Calculated properties

Formula, Space group, System, Theory, Remark, Result
a-SiO2 with 4.1 OH/nm², -, "etch step (*O)2SiF2 + HF(g) + NH3(g) → (*O)SiF3 + *OH + NH3(g) (HF breaking the Si-O back bond, with NH3 as the proton's relay; once the site has reacted with 1 HF), at a site where one Si atom starts bonded to F at 1.57, F at 1.57, O at 1.61, O at 1.61 Å, 1.45 nm² cell", ωB97M-V//r2SCAN+rVV10, "r2SCAN+rVV10 missed its lab check on barriers; one patch of a glass that a learned potential made; one site of one small amorphous model; the surface is metastable, as it has a lower form", "forward activation barrier starting from the adsorbed reactant 0.56 eV; transition-state energy relative to the separated reactants -0.88 eV; Ea,reverse relative to an intermediate 0.32 eV"
reaction Ru(C2H5)Cp(CO)2* + O* → Ru(C2H4)Cp(CO)2* + OH* on Ru(0001) precovered with 7.5 O per nm², -, 1.59 nm² cell, harmonic transition-state theory on rev-vdW-DF2, "this method missed its lab check on clean surfaces' barriers; an adsorbed state may be short-lived; may be too fast, as any rise to the separated fragments isn't counted", "log10 of the forward rate constant in s⁻¹ at 200 °C, per site at unit coverages -5.1; log10 of the forward rate constant in s⁻¹ at 300 °C, per site at unit coverages -1.9; log10 of the forward rate constant in s⁻¹ at 400 °C, per site at unit coverages 0.4"
RuO2 (ruthenium(IV) oxide), P42/mnm, P bound to the O vacancy, PBEsol on rescaled r2SCAN geometries, "not checked against measurements; run without spin, though r2SCAN would give the crystal moments", log10 of the vacancy concentration per host atom required to trap 50% of the P at 100 °C -28.1; log10 of the vacancy concentration per host atom required to trap 50% of the P at 400 °C -15.7; log10 of the vacancy concentration per host atom required to trap 50% of the P at 800 °C -9.9
reaction Ti(N(CH3)2)3(Cp)* → Ti(N(CH3)2)3* + (Cp)* on Si-terminated C54-TiSi2(111) precovered with 8.8 Cl per nm², -, 1.82 nm² cell, harmonic transition-state theory on RPBE//rev-vdW-DF2, "the surface itself rearranges; counts from the reactant's rearranged layer; may include a further rebuilding of the surface; a lower path may have been missed; may be too fast, as any rise to the separated fragments isn't counted", "log₁₀ of the reaction probability per gas-surface collision at 300 °C, without blocking by the layer -25.7"
Ni(dmap)2 adsorbed on Al/Ni-terminated NiAl(110) precovered with 4.9 C2H5 per nm², -, "1.64 nm² cell, dmap: 1-dimethylamino-2-propoxide", RPBE//rev-vdW-DF2, the same calculation in rev-vdW-DF2 missed its lab check on clean surfaces, adsorbate binding energy (negative = attractive) 0.31 eV
HI* decomposition into H* + I* on aluminum/rhodium-terminated RhAl(110) with 7.9 phosphorus atoms per nm² already adsorbed, -, 1.01 nm² cell, RPBE//rev-vdW-DF2, "the surface itself rearranges; the layer rearranges into a lower form than its reference; the layer has a lower arrangement that the search missed; the search may have missed a lower arrangement of the layer; the products may have a lower form, or attract; no saddle, as the path falls straight to the products; a reactant or product has no intact minimum", maximum energy along the proposed path relative to the separately adsorbed products 0.38 eV
the reaction BH3* → BH2* + H* on Mo(321) precovered with 7.2 Cl per nm², -, 1.11 nm² cell, harmonic transition-state theory on RPBE//rev-vdW-DF2, "the layer rearranges into a higher form than its reference, and a lower one may exist", "log10 of the reverse rate constant in s⁻¹ at 300 °C, per site at unit coverages 9.6"
one molybdenum atom incorporated on the silicon sublattice of NiSi at 3.3 Å below the Ni/Si-terminated (010) face, -, axes b < a < c, rev-vdW-DF2, -, Δz of Mo from the topmost clean-surface atoms (positive outward) -2.96 angstrom; displacement Δr of Mo from its nominal lattice site 0.65 angstrom; minimum Mo–Si interatomic distance 2.47 angstrom; minimum Mo–Ni interatomic distance 2.48 angstrom; AIM atomic charge q_Mo 0.49 e; maximal displacement magnitude among host atoms 1.01 angstrom
bare Pt(111) substrate, -, "ordered monolayer of C6H6O (R-OH → RO* + ½ H2, R = phenyl), 5 molecules per nm², 2 per cell", rev-vdW-DF2, not checked against measurements, "average reaction energy per adsorbate (uncoated surface and gas as reference, negative = favourable) -0.04 eV; SAM formation energy per area vs the unfunctionalized surface and gas-phase precursor (favorable when negative) -0.2 eV/nm²; substrate workfunction (WF) before SAM deposition 5.98 eV"
Si-Ge bond oxidation in an aqueous medium with HO2⁻ as the oxidant (SiGe represented by a SiH2(GeH3)-GeH3 cluster), -, "1 further explicit water, etchant at 1 mol/L, multistep oxidation", PBE0-D3(BJ)/SMD//B3LYP-D4, "this method missed its lab check; with so few waters the separated reactants lie too high, so the etchant seems too reactive", "Gibbs free energy of the reactant complex relative to the separated reactants at 25 °C 29.5 kJ/mol; relative Gibbs energy of TS1 (Si-O formation, 25 °C, separated reactants taken as zero) 36.0 kJ/mol; Gibbs free energy of the intermediate (adduct) relative to the separated reactants at 25 °C 4.8 kJ/mol; relative Gibbs energy of TS2 at 25 °C (forming Ge–O, breaking Si–Ge and O–O, separated reactants = 0) 28.8 kJ/mol; relative Gibbs energy of the post-reaction complex (25 °C, separated reactants as zero) -401.4 kJ/mol"
zinc-blende ZnS, F-43m, "complex formed by Ag substituting for Zn and a H interstitial (Ag_Zn–H_i), charge 0, atom: S with 1 H at 1.37 Å and 3 Zn at 2.39 Å, 1.4 Å from the defect", r2SCAN, -, net Bader charge on S in the ground state -0.52 e; Δq_Bader(S) relative to the pristine bulk 0.42 e
"Si0.5Ge0.5(100)-(2×1), with one H on each dimer atom", -, "etch step (*Ge)2(*SiH)Ge• + CHF3(g) → (*Ge)2(*SiH)GeF + CHF2(g) (the dangling bond taking F from CHF3), 1.22 nm² cell", transition-state theory on rev-vdW-DF2//r2SCAN+rVV10, r2SCAN+rVV10 missed its lab check on barriers; one random arrangement of the alloy; semilocal DFT tends to lower or remove radicals' barriers, log10 of the reaction rate per free site in s⁻¹ from the gas phase at 1 Torr and 25 °C -14.5; log10 of the reaction rate per free site in s⁻¹ from the gas phase at 1 Torr and 250 °C -6.9; log10 of the reaction rate per free site in s⁻¹ from the gas phase at 1 Torr and 600 °C -2.6; log10(k/s⁻¹) for barrier crossing from the adsorbed state at 25 °C -6.7; log10(k/s⁻¹) for barrier crossing from the adsorbed state at 250 °C 1.7
"slab model of the monoclinic ZrO2 (111) surface (P21/c, free-standing, 6 cation layers)", -, "bare, doped with 2 Gd for Zr and 1 O vacancy per 49 Å² cell, dopants in the outermost cation layer", one-shot HSE06 on r2SCAN+rVV10 orbitals and geometries, not checked against measurements; the k-mesh can miss a band edge; 4f levels left out, IP (surface near the dopants) 7.37 eV; ionisation potential of the surface furthest from the dopants 7.64 eV; surface electron affinity on the side of the slab closer to the dopants 2.20 eV; electron affinity χ on the far side of the film 2.47 eV; calculated VBM–CBM gap (counting any surface states) 5.17 eV
one excess Pb atom in organosilicate low-k dielectric (SiCOH) with 1/4 of bridges as CH2, -, "charge +2, Fermi level at mid-gap, mean over cells' lowest sites", r2SCAN, not checked against measurements; the glass is a bond-switching model, solution energy referenced to bulk Pb 3.51 eV; solution energy relative to a free lead atom 0.69 eV
hexagonal lanthana, -, "complex formed by Sr substituting for La and a vacancy on the O sublattice (Sr_La–V_O), charge 0, spin 1/2, on the O site with 6 La at a mean 2.73 Å, about Cs symmetry, nucleus: La with 6 O at 2.30 to 2.76 Å, 3.93 Å from the atom with the most spin, mean of 2 alike", r2SCAN on HSE06 geometries, -, Voronoi atomic spin population ρ 0.130 electrons
TaB2, P6/mmm, interstitial Mn, PBEsol on r2SCAN geometries, not checked against measurements; it pushes an atom of B off its site, solution energy of Mn relative to bulk Mn 5.25 eV